- monoclinic PdAuBi4 (P2_1/c): r2SCAN a 6.875 Å, b lattice parameter 6.871 Å, c lattice constant 6.872 Å, D_calc 11.66 g cm⁻³, average nearest-neighbor distance ⟨d_NN⟩ 2.802 Å, ∠(a, c) of the conventional cell 90.05 degrees
- trigonal Sb6SeTe8 (P3m1), Bi_Te (site 7 of 8), 1 out of 32: r²SCAN+D3(BJ) a 4.242 Å, avg. dopant–NN distance (3 neighbors) 3.014 Å, relative change in mean atomic volume -0.466 %
- FeGe2 (I4/mcm), Zn substituting for Ge, 1 in 16: r2SCAN a 5.937 Å, c lattice constant 4.882 Å, avg. dopant–NN distance (15 neighbors) 2.884 Å, relative change in mean atomic volume -0.092 %
- cubic MgNi4Zn (F-43m): r2SCAN a 6.645 Å
- cubic Pd3CuO (Pm-3m): PBEsol a 4.081 Å, D_calc 9.742 g cm⁻³, average nearest-neighbor distance ⟨d_NN⟩ 2.210 Å, Pd–neighbour distance averaged over the 2 closest atoms 2.041 Å
- tetragonal dizirconium silicide (I4/mcm), Ti_Si, 1 out of 8: r2SCAN a 6.626 Å, c lattice constant 5.378 Å, avg. dopant–NN distance (10 neighbors) 2.844 Å, relative change in mean atomic volume 1.411 %
- MnNiZn6 (P4/mmm): PBEsol a 5.245 Å, c lattice constant 3.703 Å, D_calc 8.246 g cm⁻³, average nearest-neighbor distance ⟨d_NN⟩ 2.601 Å, Zn–neighbour distance averaged over the 12 closest atoms 2.621 Å
- monoclinic NaH2S2O4 (C2), Se_S (2-fold site), 1 out of 8: HSE06 a 15.34 Å, b lattice parameter 6.427 Å, c lattice constant 5.395 Å, avg. dopant–NN distance (2 neighbors) 2.211 Å, relative change in mean atomic volume 1.040 %
- monoclinic Mo5S6Se4 (Cm): r²SCAN+D3(BJ) a 12.79 Å, b lattice parameter 3.224 Å, c lattice constant 14.45 Å
- tetragonal Rh3Ni4 (I4/mmm): PBEsol a 2.607 Å, c lattice constant 24.46 Å, D_calc 10.86 g cm⁻³, average nearest-neighbor distance ⟨d_NN⟩ 2.500 Å, Ni–neighbour distance averaged over the 12 closest atoms 2.540 Å
- RuCoNi6Si8 (Pm), Al substituting for Si (site 7 of 8), 1 in 16: r2SCAN a 5.868 Å, b lattice parameter 3.112 Å, c lattice constant 10.62 Å, avg. dopant–NN distance (8 neighbors) 2.470 Å, relative change in mean atomic volume 0.515 %
- CrIr5 (Cmmm): PBEsol a 3.791 Å, b lattice parameter 11.36 Å, c lattice constant 3.798 Å, D_calc 20.57 g cm⁻³, average nearest-neighbor distance ⟨d_NN⟩ 2.647 Å, closest atom–atom distance 2.640 Å
- cubic Sr3AlO (Pm-3m), N_O, 1 out of 8: r2SCAN a 5.187 Å, avg. dopant–NN distance (6 neighbors) 2.558 Å, relative change in mean atomic volume 0.668 %
- cubic UAgCu4 (F-43m): PBEsol (remark: not the ground state) a 7.033 Å; vs measured: a = 7.115 Å (AuBe5 type)
- monoclinic Ba6Ga2O (P2_1/c), Cs_Ba (site 1 of 3), 1 out of 24: r2SCAN a 7.796 Å, b lattice parameter 8.359 Å, c lattice constant 13.44 Å, mean dopant–nearest-neighbour distance 3.257 Å, relative change in mean atomic volume 1.560 %
- trigonal Sn5Ge3Si4 (P3m1): r2SCAN a 4.204 Å, c lattice constant 20.96 Å
- orthorhombic dicalcium stannate (Pbam), Mn_Ca, 1 out of 8: HSE06 a 5.688 Å, b lattice parameter 9.736 Å, c lattice constant 3.240 Å, avg. dopant–NN distance (7 neighbors) 2.381 Å, relative change in mean atomic volume -1.512 %
- trigonal NbSn3S8 (P3m1): r²SCAN+D3(BJ) a 3.593 Å, c lattice constant 23.86 Å
- Gd4PdGa12 (Im-3m), Si substituting for Ga (9-fold site), 1 in 24: PBEsol a 8.531 Å, avg. dopant–NN distance (9 neighbors) 2.813 Å, relative change in mean atomic volume -0.238 %
- monoclinic SrPt3P (C2/m): r2SCAN a 8.252 Å, b lattice parameter 8.252 Å, c lattice constant 5.416 Å
- Zr6GaBi (Pm-3), Ge substituting for Ga, 1 in 4: r2SCAN a 5.596 Å, avg. dopant–NN distance (12 neighbors) 3.087 Å, relative change in mean atomic volume -0.212 %
- ZrSiO4 (I41/amd), C substituting for Si, 1 in 6: r2SCAN a 6.605 Å, c lattice constant 5.903 Å, avg. dopant–NN distance (4 neighbors) 1.422 Å, relative change in mean atomic volume -2.090 %
- Ni6Zn8Ga (R-3): r2SCAN a 6.922 Å, c lattice constant 14.57 Å, D_calc 7.787 g cm⁻³, average nearest-neighbor distance ⟨d_NN⟩ 2.401 Å, closest atom–atom distance 2.381 Å
- 2H-tantalum(IV) sulfide, Hf_Ta, Hf doping level: 7.14%: r²SCAN+D3(BJ) a 3.335 Å, c lattice constant 12.11 Å, avg. dopant–NN distance (6 neighbors) 2.524 Å, relative change in mean atomic volume 0.999 %